DFT results

When Cl diffusion along the coincidence interface of Mo(110) with bcc Ta(110) (matched at 9:8 surface cells, rotated by 19.5°, Ta strained by 1.1% and 1.1%) is calculated with RPBE (remark: the same calculation in r2SCAN missed its lab check; an idealized interface; metastable, as the host can rebuild around the defect; an atom of the conductor has entered the other material), the energy of the pair of substitutional Cl and a vacancy on Mo sites above the most stable state of Cl there is 0.61 eV.